First-principles data

According to PET-OMAD-S (machine-learned potential), GaAl3PAs3 (Pm, no. 6) has a ΔE_f of -0.42 eV atom⁻¹. At the MACE-MPA-0 (machine-learned potential) level, a sheet of 1T-TiSe2 (1 layer) (remark: doubtful: it includes the strain energy of another functional's geometry) shows a ΔE_f of -1.10 eV atom⁻¹. According to PBE+D3(BJ), HfZrSe2Te2 (P2/m, no. 10) has a ΔE_f of -1.09 eV atom⁻¹. Experiment gives MgH2O2 (P-3m1) a formation enthalpy of -924.5 kJ/mol (brucite, 298 K, calorimetry). At the PBE+D3 level, brucite (MgH2O2) shows a ΔE_f of -1.86 eV atom⁻¹. At the SevenNet-l3i5 (machine-learned potential) level, Cu8O2SeS (F-43m, no. 216) shows a ΔE_f of -0.12 eV atom⁻¹. According to PBE+D3(BJ), a sheet of WMoO4 (Cm) (1 layer) has a ΔE_f of -1.84 eV atom⁻¹. At the PET-MAD-S 1.6 (machine-learned potential) level, In3AlN4 (P3m1) shows a ΔE_f of -0.42 eV atom⁻¹. According to DFT-PBE, ordered Sn2.5Ge0.5C2 (I-4, no. 82) has a ΔE_f of 0.73 eV atom⁻¹.